Simulation summary

Formula, Symmetry, Case, Theory, Remark, Result
GaP, -, Sr_Ga, r²SCAN with HSE06 band edges, such peaks were too low in GaN; this method missed its lab check on levels, emission peak if radiative (electron capture at charge 0) 1.13 eV
AlGaSb2, #115, "Re_Al, ordered phase of the alloy", r²SCAN+rVV10 with HSE06 band edges, such peaks were too low in GaN, emission peak if radiative (electron capture at charge +1) 0.82 eV
ZrHfO4, #4, "Sr_Zr, ordered phase of the alloy", r²SCAN with HSE06 band edges + a polaron self-interaction correction, a charge may not be stable; such peaks were too low in GaN, emission peak if radiative (electron capture at charge -1) 3.11 eV
monoclinic As2Se3, #14, "Nb_As, Wyckoff position 4e, coordinated by 3 Se at 2.43 Å on average", r²SCAN+rVV10 with HSE06 band edges, such peaks were too low in GaN, emission peak if radiative (electron capture at charge +1) 0.84 eV
CdMg3Te4, #215, "Fe_Mg, ordered phase of the alloy", r²SCAN+rVV10 with HSE06 band edges, such peaks were too low in GaN; this method missed its lab check on levels, emission peak if radiative (electron capture at charge +1) 1.71 eV
ceria (CeO2), -, Pt_i, r²SCAN with HSE06 band edges, a lower state may be missing; an unsure finite-size correction; such peaks were too low in GaN, emission peak if radiative (hole capture at charge +3) 0.64 eV
YAG (Al5Y3O12), #230, Rh_Y, r²SCAN with HSE06 band edges, such peaks were too low in GaN, emission peak if radiative (electron capture at charge 0) 1.89 eV
orthorhombic Sb2Se3, -, "substitutional vanadium on the Sb site, 4c Wyckoff site, 5 Se neighbors, mean distance 2.84 Å", r²SCAN+rVV10 with HSE06 band edges, such peaks were too low in GaN; this method missed its lab check on levels, emission peak if radiative (hole capture at charge -1) 0.63 eV
rutile MgF2, P42/mnm, interstitial Ru, r²SCAN with HSE06 band edges, a lower state may be missing; an unsure finite-size correction; such peaks were too low in GaN, emission peak if radiative (hole capture at charge +1) 2.57 eV
stibnite (Sb2S3), -, "W_Sb, 4c Wyckoff site, 5 S neighbors, mean distance 2.70 Å", r²SCAN+rVV10 with HSE06 band edges, a charge may not be stable; such peaks were too low in GaN, emission peak if radiative (hole capture at charge +1) 0.72 eV